DFT results

| compound | functional | remark | one-step enthalpy of the transition state relative to the reactants at 298 K [kJ/mol] | one-step activation free energy at 298 K and 1 bar [kJ/mol] | one-step activation free energy at 500 K and 1 bar [kJ/mol] | one-step activation free energy at 700 K and 1 bar [kJ/mol] |
|---|---|---|---|---|---|---|
| gas-phase reaction GeMe3(NEtMe) → GeMe3(NHMe) + C2H4 | ωB97M-V//PBE0-D3(BJ) | not checked against measurements | 257.0 | 257 | 258 | 259 |